First-principles data

formula	symmetry	case	method	remark	result
Hf₂TiN₂O₃	Amm2	neutral Hf-site vacancy (site 1 of 3), 48-atom supercell, elemental reference states	GGA-PBEsol	doubtful: two programs disagree under PBEsol	energy of formation 13.17 eV
scandium zinc telluride (Sc₆ZnTe₂)	P-62m	(10-10) face, 6.7 Å slab	HSE	-	electron work function 3.07 eV
CeFe4B4	P42/n	Os substituting for Fe, 12.5% Os	r2SCANh	doubtful	theoretical widest band gap in the vicinity of the Fermi level 0.639 eV; theoretical energy gap between occupied and unoccupied states 0.639 eV
Sc-Ni-Zn compound Sc₄Ni₅Zn	P4/mmm	neutral interstitial C, 40-atom supercell	r²SCAN	-	max. displacement of host atoms 0.279 Å
Ge₂As₂Te₅	P-3m1	Cd at the Ge position, 12.5% Cd substitution	HSE	-	theoretical widest band gap in the vicinity of the Fermi level 0.694 eV; theoretical energy gap between occupied and unoccupied states 0.694 eV
Mg-Nb-Co compound Mg₃NbCo₈	P3m1	-	PBEsol+DMFT	-	long-time d-shell moment in the paramagnet (maximum over sites) 0.542 Bohr magnetons; largest equal-time local magnetic moment of any d shell 1.794 Bohr magnetons
ruthenium iridium oxide (RuIrO₄)	Cmmm	(010) face, 9.5 Å slab	DFT-LDA	-	DOS near E_F (about ±0.2 eV) 0.584 states/eV per atom
W₂S₃Se	R3m	-	rev-vdW-DF2	-	volume per atom 18.6 A^3/atom
Fe-Ni compound Fe₄Ni₃	R3m	(11-20) face, 3.7 Å slab	PET-OMat-S (machine-learned potential)	-	surface energy per unit area 2.33 J/m2
Sc-Pt-Pd-Zn compound Sc₄PtPd₂Zn	R-3m	Hf at the Sc position (14-fold site), site fraction 1/16	HSE	doubtful: it includes the strain energy of another functional's geometry	substitution energy 0.62 eV
VMoS₂TeSe	Pm	-	r2SCAN+D3(BJ)	doubtful: it includes the strain energy of another functional's geometry	ΔH_f -0.80 eV atom⁻¹
Ag-Al compound AgAl₆	R-3m	(11-20) face, 5.7 Å slab	r²SCAN	-	mean distance to the closest neighbouring atom 2.732 Å; film thickness (nucleus to nucleus) 4.250 Å; minimum nearest-neighbour distance 2.680 Å